{"formula": "Rb3La2ScTe6", "sg": "C2/m", "xc": "r²SCAN+rVV10", "magnitude of the Sc quadrupole coupling constant [MHz]": 1.21, "highest Sc NQR frequency [MHz]": 0.250}
{"formula": "CaAu2SiTe4", "sg": "I222", "xc": "r²SCAN+rVV10", "Vzz(Ca) [×10²¹ V/m²]": -2.40, "Ca-site field-gradient asymmetry parameter": 0.31, "magnitude of the Ca quadrupole coupling constant [MHz]": 2.37, "highest Ca NQR frequency [MHz]": 0.503, "Vzz(Si) [×10²¹ V/m²]": 0.52, "Si-site field-gradient asymmetry parameter": 0.58}
{"formula": "Sc2ZrIn3", "sg": "P4/mmm", "xc": "r2SCAN", "Sc 3d PDOS at EF (states/eV/Sc atom)": 0.81, "Zr 4d PDOS at EF (states/eV/Zr atom)": 1.05, "In 5s PDOS at EF (states/eV/In atom)": 0.020, "In 5p PDOS at EF (states/eV/In atom)": 0.19}
{"formula": "YNiPt2", "sg": "P4/mmm", "xc": "r2SCAN", "total magnetic moment per atom [μ_B/atom]": 0.13}
{"formula": "TlMgRu2O8", "sg": "C2/m", "xc": "r2SCAN", "Tl 6s PDOS at EF (states/eV/Tl atom)": 0.059, "Tl 6p PDOS at EF (states/eV/Tl atom)": 0.059, "Ru 4d PDOS at EF (states/eV/Ru atom)": 0.66, "O 2p PDOS at EF (states/eV/O atom)": 0.26}
{"formula": "Co5PdSe12", "sg": "C2/m", "xc": "r²SCAN+rVV10", "E_f [eV per atom]": -0.29}
{"formula": "LaY2Ni4Ga2", "sg": "C2/m", "xc": "r2SCAN", "real part of the relative permittivity at 633 nm": -3.3, "ε2 at 633 nm": 18}
{"formula": "La2Rh3Ir2B4", "sg": "Fmmm", "xc": "r2SCAN", "density of states at the Fermi energy including spin-orbit interaction [per eV per atom]": 0.29, "cohesive energy per atom with spin-orbit coupling (SOC) [eV per atom]": 6.31}